Simulation summary

Q: What does rev-vdW-DF2 give for an interstitial P atom in the subsurface layers of the Al/Ir-terminated IrAl(110) slab (P in its lowest-energy position at 2.15–4.3 Å depth, 2.0 atoms nm⁻²) (remark: a whole plane shifted sideways, so it may depend on the slab's size; metastable, as a structure with a displaced host atom lies lower)?
A: The P local vibrational mode (LVM) frequency, lowest of three, host frozen is 319 cm^-1, the wavenumber ν̃ of the second highest of three localised phosphorus vibrations in a static lattice is 351 cm^-1 and the ν_max(P) (highest of 3 modes, fixed host) is 489 cm^-1.